DFT results

wurtzite MgTe | r2SCAN+rVV10 | max. k_t² 1.7 % | largest d33 over all crystal orientations 7.4 pC/N | maximum longitudinal piezoelectric constant e33 0.27 C/m² | largest transverse piezoelectric stress coefficient e31,f of a film clamped in plane 0.24 C/m² | largest g33 over all crystal orientations 106.3 mV m/N | maximum piezoelectric energy-harvesting FOM (e31,f)²/(ε_0ε_r) 0.9 GPa